Task: estimate the GGA-PBE result for HfZrTiO₆ [Imm2] (remark: doubtful).
Answer: CBM effective mass 1.75 m_e

Task: estimate the r²SCAN result for Zn2SSe [P3m1] (+0.75% biaxial strain in the (0001) plane).
Answer: CBM effective mass 0.17 m_e